Within LDA, SrBePH (space group P3m1, no. 156) (remark: doubtful: it includes the strain energy of another functional's geometry) is found to have a formation enthalpy of -0.84 eV per atom.
Within r²SCAN, Cu<sub>2</sub>Co<sub>2</sub>PtNi (space group P4/mmm, no. 123) (-1% biaxial strain in the (001) plane) (remark: without LO-TO splitting) is found to have a top zone-centre optical mode of 274 cm⁻¹.
AgAu<sub>5</sub>Cd<sub>2</sub> (space group I4/mmm, no. 139) was studied in r²SCAN, where its volume equals 18.0 Å³ per atom.
Within r²SCAN, CdSiSb<sub>2</sub> (space group I-42d, no. 122) is found to have a calculated band gap of 0.54 eV.
Ta<sub>2</sub>WNi (space group P4/mmm, no. 123) was studied in HSEsol, where its lowest zone-center optical phonon frequency (negative if imaginary) equals 85.97 cm⁻¹.
In experiments on TiIr (phase not stated), the band gap is 0 eV (a metal, no gap). Within r²SCAN, TiIr (space group Cmmm) is found to have a calculated band gap of 0.00 eV.
Within r2SCAN0, Cd<sub>3</sub>Hg<sub>2</sub>Zn<sub>3</sub>S<sub>8</sub> (space group P3m1, no. 156) is found to have a calculated band gap of 2.51 eV.
Al<sub>4</sub>SbP<sub>3</sub> (space group P2<sub>1</sub>, no. 4) was studied in HISS (remark: without LO-TO splitting), where its top zone-centre optical mode equals 447 cm⁻¹.
Sn<sub>2</sub>GeS<sub>2</sub>Se<sub>4</sub> (space group P3m1, no. 156) was studied in optB88-vdW, where its C<sub>44</sub> equals 8.65 GPa and its Hill-averaged Poisson ratio equals 0.289.
Within PBEsol, CoIr<sub>2</sub>Si<sub>6</sub> (space group P-3m1, no. 164) is found to have an electron-phonon resistivity at 300 K of 22.9 μΩ·cm.
YIrSi3 (space group I4mm) was studied in PBEsol, where its formation enthalpy equals -0.85 eV per atom.
Within HSE06, Ti<sub>2</sub>Pt<sub>2</sub>NiCuAl<sub>2</sub> (space group P-4m2, no. 115) (at 10 GPa) is found to have an average DOS within approximately ±0.2 eV of the Fermi level of 0.367 states/eV per atom.